DFT results

ZrRuRh2B in P4/mmm by LDA+SOC (remark: doubtful: it includes the strain energy of another functional's geometry) → formation energy -0.64 eV/atom
tetragonal ordered Mg0.2Zn0.8S0.2Se0.8 in I-4m2 by r²SCAN+rVV10 → formation energy -0.98 eV/atom
trigonal Au3FrS2 in P-3m1 by PBEsol → formation energy -0.43 eV/atom
tetragonal BLaNTi in P4/nmm by PBEsol → formation energy -0.83 eV/atom
tetragonal ordered ZnSe0.125Te0.875 in P-4m2 by BLYP+D3(BJ) → formation energy -0.35 eV/atom
tetragonal Cl3Cs2ISn in I4mm by PBEsol → formation energy -1.57 eV/atom
NbW2Ir3 in P4/mmm by r²SCAN → formation energy -0.39 eV/atom
trigonal F6NiPb2 in P-3 by RPA@r²SCAN (remark: doubtful: it includes the strain energy of another functional's geometry) → formation energy -2.32 eV/atom
tetragonal Hf4PdPt in P4/mmm by optB88-vdW (remark: doubtful: it includes the strain energy of another functional's geometry) → formation energy -0.68 eV/atom
tetragonal AgLiY2 in P4/mmm by r²SCAN+SOC → formation energy -0.13 eV/atom
tetragonal Cs2MgSiTe4 in I-42m by HSE06 (remark: doubtful: it includes the strain energy of another functional's geometry) → formation energy -0.85 eV/atom
tetragonal Au4Hg2La5Y in I4mm by PET-OMat-S (machine-learned potential) → formation energy -0.71 eV/atom
orthorhombic B4Mo2Sc in Immm by r²SCAN+rVV10+SOC → formation energy -0.73 eV/atom
orthorhombic AuIr2La2 in Immm by PBEsol → formation energy -0.64 eV/atom
Rb2CaClI3 in Immm by PBEsol → formation energy -1.85 eV/atom
tetragonal AlBaInTe4 in P4/nbm by r²SCAN+D4 → formation energy -1.02 eV/atom
tetragonal Ga2GeZr in I4/mmm by PET-OMAD-S (machine-learned potential) → formation energy -0.52 eV/atom
trigonal Ge2Mo3Sn in P3m1 by PBEsol → formation energy 0.61 eV/atom
tetragonal HfP4Pt4Ti2 in I-42m by BEEF-vdW (remark: doubtful: it includes the strain energy of another functional's geometry) → formation energy -0.67 eV/atom
trigonal ordered Cd0.625Hg0.375S in P3m1 by PBEsol → formation energy -0.48 eV/atom
tetragonal CoCu2InSn8 in I4/mmm by PBEsol → formation energy 0.03 eV/atom
tetragonal BLuPt3 in P4mm by r²SCAN+D3(BJ)-ATM → formation energy -0.98 eV/atom
tetragonal ordered Rb0.25K0.75AgSe in I4mm by PBEsol → formation energy -0.64 eV/atom
monoclinic K3Lu3S4Se2 in C2/m by HSE06 → formation energy -1.97 eV/atom